Calculated properties

Crystal	Space group	Theory	Remark	Energy of mixing from CsPbI3 and CsPbCl3 in the Pnma structure [meV/atom]
monoclinic Pb4Cs4I3Cl9	#6	LDA	doubtful: it includes the strain energy of another functional's geometry	18.57
orthorhombic PbCsI2Cl	#31	PBEsol	-	10.35